trigonal CdCl6SbTl [P312], (11-20)-oriented surface, slab thickness = 3.4 Å by TASK → ionization potential 6.97 eV
orthorhombic Ga3PtSr [Cmcm], (100)-oriented surface, slab thickness = 12.6 Å by rev-vdW-DF2 (remark: doubtful) → mean density of states in a window of roughly ±0.2 eV centred on E_F 0.385 states/eV per atom
orthorhombic AuFrSe [Cmcm], neutral Au interstitial, 24-atom supercell by TASK → theoretical occupied-unoccupied gap 0.000 eV
tetragonal Br5Cs3Fe [I4/mcm] by r²SCAN+rVV10 → theoretical occupied-unoccupied gap 0.680 eV
fluorite CaF2, Cr atom occupying a Ca lattice site, 1-in-8 replacement by DD-r²SCANH → theoretical widest band gap in the vicinity of the Fermi level 8.610 eV, theoretical occupied-unoccupied gap 8.610 eV, net magnetic moment of the simulation cell (spin only) 4 Bohr magnetons, largest local magnetic moment (spin contribution) 3.504 Bohr magnetons; vs experiment: undoped CaF2 (Fm-3m): band gap 12.0 eV (approximate value)
monoclinic GaGe7Ti4 [C2], Pb atom occupying a Ge lattice site (site 1 of 5), 1-in-28 replacement by WC (remark: doubtful: it includes the strain energy of another functional's geometry) → ΔE_sub 1.66 eV
tetragonal GeTiZr [I4/mmm], (001)-oriented surface, slab thickness = 14.8 Å by DFT (PBEsol) → mean density of states in a window of roughly ±0.2 eV centred on E_F 1.114 states/eV per atom
orthorhombic O4Sn3Zn [Amm2], sheet, 3-layer-thick film by DFT-LDA (remark: doubtful) → ionization potential 4.34 eV